Computed values

Within r2SCAN+U, Ca2CoNbO6 (P21/c) is found to have a density of states effective mass for electrons of 2.1 m0, an effective DOS Nc (T = 300 K) of 7.6e+19 cm⁻³, an energy separation between the two lowest conduction bands of 0.00 eV, a hole eff. mass of 4.7 m0, a valence band DOS mass of 10 m0 and a VB effective density of states at 300 K of 8.5e+20 cm⁻³. rhombohedral CaZnAsCl (R-3m, no. 166) was studied in r2SCAN+rVV10, where its electric field gradient Vzz at Ca equals 0.78 ×10²¹ V/m², its asymmetry parameter η of the Ca EFG tensor equals 0.00, its magnitude of CQ(Ca) equals 0.772 MHz, its Ca NQR frequency ν_NQR (highest line) equals 0.165 MHz, its electric field gradient Vzz at Zn equals 0.94 ×10²¹ V/m² and its asymmetry parameter η of the Zn EFG tensor equals 0.00.